NiPd2Te2 (Ibam), r2SCAN structure, axes c < a < b by r2SCAN + Boltzmann transport with a constant mean free path (remark: this method missed its lab check; the mean Hall coefficient's sign depends on the scattering that is assumed; the bands' parts of the mean Hall coefficient nearly cancel, so unequal scattering could change even its sign) → ordinary Hall coefficient R0 at 295 K in a weak field parallel to a (negative for electron-like carriers) 2.51 ×10⁻¹⁰ m³/C, ordinary Hall coefficient for B ∥ b and ωcτ ≪ 1 at 295 K (RH < 0 for electrons) -3.81 ×10⁻¹⁰ m³/C, initial slope dρ_H/dB of the ordinary Hall resistivity at 295 K for B ∥ c (negative if electron-like) -1.48 ×10⁻¹⁰ m³/C, direction-averaged ordinary low-field Hall coefficient RH at 295 K (negative for electrons) -0.926 ×10⁻¹⁰ m³/C
reaction Rh(CH2CHCHCH2)(Cp)* + O* → Rh(CH2CHCCH2)(Cp)* + OH* on Rh(211) by optB88-vdW//rev-vdW-DF2 (remark: this method puts whole depositions too far uphill) → ΔE_rxn (species adsorbed separately) -0.76 eV
bare TiN(100) surface, reaction [C3H7O]* + Ru(EtCp)2 → EtCp* + [C3H7O]Ru(EtCp) (Ru(EtCp)2 = bis(ethylcyclopentadienyl)ruthenium) at a full inhibitor layer of isopropanol (bound by iPrOH → C3H7O* + ½ H2; 5.0 per nm²), 1.78 nm² supercell, gas pressure 10 Pa by transition-state theory on optB88-vdW//r2SCAN+rVV10 (remark: not checked against measurements; from a constrained structure, not a true saddle; its electronic state is in doubt; the final products' energy is unknown; with estimated vibrations) → log10 of the net rate per site in s⁻¹ at 150 °C, for this reaction in the absence of competing ones -97.2, log10 of the net rate per site in s⁻¹ at 250 °C, for this reaction in the absence of competing ones -78.8, log10 of the net rate per site in s⁻¹ at 350 °C, for this reaction in the absence of competing ones -66.3
oxygen-vacancy–hydrogen complex near the interface of an amorphous Al2O3 film on amorphous InGaZnO4, within non-crystalline Al2O3, 5.1 Å from interface no. 1 by r²SCAN (remark: one site in one model; shallow levels aren't counted; the passivant doesn't stay bonded at the defect) → stable charge state across the a-InGaZnO4 band gap 3 e
CoSi2 (Fm-3m, no. 225), freestanding 0.61 nm thick membrane with (111) surface orientation, made, 6 atomic planes, both surfaces ending in Si 0.77 Å above the adjacent Co plane as cut, ordered O overlayer adsorbed on the upper surface at a coverage of 8.2 atoms nm⁻² by PBEsol on rescaled r2SCAN geometries (remark: not checked against measurements) → energy of adsorption per oxygen atom from 1/2 O2, negative when bound, neglecting zero-point vibrations -2.46 eV
gaseous Si(NMe2)2(NEtMe), name: bis(dimethylamido)(ethylmethylamido)silicon by binary-encounter-Bethe (BEB) theory on Hartree-Fock orbitals with an ωB97M-V threshold (remark: not checked against measurements) → Maxwellian electron-impact ionization rate coefficient at Te = 2 eV 1.4e-15 m³/s, Maxwellian electron-impact ionization rate coefficient at Te = 3 eV 7.4e-15 m³/s, Maxwellian electron-impact ionization rate coefficient at Te = 5 eV 4e-14 m³/s, Maxwellian electron-impact ionization rate coefficient at Te = 10 eV 2e-13 m³/s
amorphous phase of In-Ga-Zn-O with 1:2:1 cation stoichiometry, O atom (bonded to 2 In and 1 Ga at 1.86 to 2.17 Å), sample 3, generated by quenching, no defect introduced by LAK on r2SCAN geometries (remark: such values missed their lab check; a learned potential made the glass) → ¹⁷O QCC (C_Q) 3.54 MHz
bond-breaking step that turns adsorbed C2H5 into adsorbed C2H4 plus hydrogen adatom on Al/Co-terminated CoAl(110) by optB88-vdW//rev-vdW-DF2 (remark: not checked against measurements) → ΔE_rxn (species adsorbed separately) -0.62 eV